## arsenic–antimony neutral-atom pair in isolation, lowest electronic state found, head-on collision, by centre-of-mass energy
scalar-relativistic Hartree-Fock results
remark: not checked against measurements
closest-approach distance at 1 eV: 2.022 Å
closest-approach distance at 3 eV: 1.893 Å
closest-approach distance at 10 eV: 1.683 Å
closest-approach distance at 30 eV: 1.443 Å
closest-approach distance at 100 eV: 1.151 Å
closest-approach distance at 300 eV: 0.908 Å

## tetragonal SrTiO3 in I4/mcm, missing Ti atom (V_Ti), charge -1, spin 1/2, about C1 symmetry, nucleus: O with 1 Ti at 1.76 Å and 4 Sr at 2.58 to 2.71 Å, 3.47 Å from the atom with the most spin
hybrid DFT (HSE06) results
remark: this charge is never the stable one; the state is in doubt; some of the distortion may be the host's own
integrated p spin density inside the atomic PAW sphere: 0.007 electrons